Computed values

With DFT (PBE), we obtain for SnCoH3 (Cmcm, #63) (remark: doubtful: it includes the strain energy of another functional's geometry) a ΔEf of 0.28 eV per atom.
Calculations on AlY2ScN4 (Cmmm, #65) with DFT (PBE) (remark: doubtful: it includes the strain energy of another functional's geometry) yield a ΔEf of -1.37 eV per atom.
With DFT (PBEsol), we obtain for MgSrBr4 (P4/mmm, #123) a ΔEf of -1.74 eV per atom.
With DFT (PBEsol), we obtain for strontium titanium trioxide (P63/mmc, #194) (remark: doubtful: it includes the strain energy of another functional's geometry) a ΔEf of -3.18 eV per atom. As measured, SrTiO3 (cubic, Pm-3m) has a formation enthalpy of -1670.7 kJ/mol (298 K).